Computed values

[optB88-vdW//rev-vdW-DF2] loss of one Br atom from adsorbed SiBrCl to the surface, forming SiCl* and Br*, on Si-terminated TiSi2 (C54) (111) (remark: not checked against measurements): ΔE_rxn (species adsorbed separately) = 0.11 eV
[optB88-vdW//r²SCAN+rVV10] clean Ru(0001), tetrakis(ethylmethylamido)hafnium adsorbed on a full inhibitor layer of bis(dimethylamino)dimethylsilane (bound by SiMe2(NMe2)2 → SiC6H17N2* + ½ H2; 1.9 per nm²), less one molecule per cell,, simulation cell cross-section 1.57 nm² (remark: not checked against measurements): adsorption energy of the intact molecule, negative when bound = -1.58 eV
[rev-vdW-DF2] reaction 2 Ru(EtCp)2(g) + 3 SiH2I2(g) → Ru2Si3(s) + 4 cyclo[C(CHCH3)CHCHCHCH](g) + 5 H2(g) + 3 I2(g) (remark: this method missed its lab check, putting depositions too far uphill): electronic energy of reaction = 5.32 eV, reaction free energy at 200 °C with each gas at 1 bar = -0.01 eV, reaction free energy at 300 °C with each gas at 1 bar = -0.96 eV, reaction free energy at 400 °C with each gas at 1 bar = -1.92 eV
[harmonic transition-state theory on rev-vdW-DF2] MoOI2* → MoI2* + O* on Mo(110) (remark: this method missed its lab check on barriers; the saddle has no imaginary mode on a rigid slab): log10 of the forward rate coefficient in s⁻¹ at 200 °C = 11.1, log10 of the forward rate coefficient in s⁻¹ at 300 °C = 11.4, log10 of the forward rate coefficient in s⁻¹ at 400 °C = 11.5